crystal, space group, functional, E_form [eV/atom]
Ba1 K2 O2, #164, r2SCAN+rVV10, -1.83
P8 Pd1 Ti1, #163, r²SCAN, -0.39
Lu3 N1 S3, #176, r²SCAN, -2.12
CaPdBN, P4/nmm, r²SCAN, -1.04